Simulation summary

Formula  Symmetry  Method  Calculated gap between filled and empty levels [eV]
SnSi$_2$  No. 164  GGA-PBE  0.000